In5GaTe3Se3 [Cm, No. 8] by PBE+D3(BJ) -> volume 31.5 Å³/atom
Ag4Te3(10-11) surface [R-3m, No. 166], 7.2 Å slab by PBEsol -> mean distance to the nearest neighbour 2.671 Å, distance between the film's outermost nuclei 6.083 Å, shortest distance between two atoms 2.638 Å
YSc4N5(100) surface [C2/m, No. 12], 18.8 Å slab by revPBE (remark: doubtful: it includes the strain energy of another functional's geometry) -> surface energy 2.79 J/m2
In2GaTe2Se [P3m1, No. 156], neutral indium vacancy (V_In) (next to 6 Te), relative to the pure elements, supercell of 24 atoms by TPSS (remark: doubtful: it includes the strain energy of another functional's geometry) -> formation energy 0.06 eV
NbW3Ti2C6 [C2/m], (010) surface, 9.2 Å film by PBEsol -> calculated band gap 0.00 eV
Hg, film with its surfaces parallel to the (101) planes, about 12 Å thick, with cadmium in place of the outermost mercury by PBEsol -> work function 4.21 eV
Te5Se3 [I4/mmm, No. 139] by PBEsol -> volume 27.6 Å³/atom
ZrGa3(100) surface [I4/mmm, No. 139], 9.7 Å slab by r2SCAN+rVV10 -> work function 4.34 eV
H2P2ZrO6, neutral hydrogen vacancy (V_H) in a sheet, relative to the pure elements, supercell of 33 atoms by PBE -> formation energy 1.76 eV
CdCl2 [R-3m], sheet, 1 layer by LDA -> ionization energy 8.30 eV
Ru4CoNiAl6 [Cmmm, No. 65] by SevenNet-0 (machine-learned potential) (remark: without LO-TO splitting) -> highest zone-center phonon frequency 330 cm-1
ZrCrRu2(110) surface [P4/mmm, No. 123], 8.9 Å slab by RPBE (remark: doubtful: it includes the strain energy of another functional's geometry) -> surface energy 1.93 J/m2
Ta2O5(110) surface [Cmmm, No. 65], 3.7 Å slab by PBE -> ionization energy 6.79 eV
Ge2NCl [Pmn2_1, No. 31] by rev-vdW-DF2 -> volume 17.8 Å³/atom
Fe2O3(0001) surface [R-3c, No. 167], 4.4 Å slab by PBEsol (remark: doubtful) -> surface energy 1.19 J/m2; vs experimental value: Fe2O3 (haematite, R-3c): mean surface energy = 1.357 J/m² (surface free energy in vacuo)
PbSiGe2(11-20) surface [R3m, No. 160], 8.5 Å slab by PBEsol -> work function 4.51 eV
CuPt-ordered Ga2PAs [R3m, No. 160] by PBEsol -> formation energy -0.35 eV/atom
ZrPtS4 [P3m1, No. 156], bismuth atom occupying a zirconium lattice site (Bi_Zr), on 1 of 4 sublattice sites by rev-vdW-DF2 (remark: doubtful: it includes the strain energy of another functional's geometry) -> substitution energy 5.04 eV
Mg2CdZn3O6 [P3m1, No. 156], fluorine atom occupying an oxygen lattice site (F_O) (site 5 of 6), on 1 of 18 sublattice sites by LDA (remark: doubtful: it includes the strain energy of another functional's geometry) -> substitution energy -0.86 eV
Pd6GeSi2 [P31m] by PBEsol -> density of states within about 0.4 eV of the Fermi level 0.211 states/eV per atom
Cd5MgS5Se [P31m], (10-10) surface, 12.4 Å film by r2SCAN+D3(BJ)-ATM -> electron affinity 4.10 eV
Mo3SSe4Te [Cm, No. 8], isolated sheet, 1-layer slab by r2SCAN+rVV10 (remark: doubtful) -> electron affinity 4.14 eV
InGaAsSb [P3m1, No. 156], silicon atom occupying a gallium lattice site (Si_Ga), on 1 of 9 sublattice sites by PBEsol -> density of states within about 0.4 eV of the Fermi level 0.184 states/eV per atom
Mg2MnB6(001) surface [C2/m, No. 12], 12.4 Å slab by PBE -> net magnetic moment 0.29 μB/atom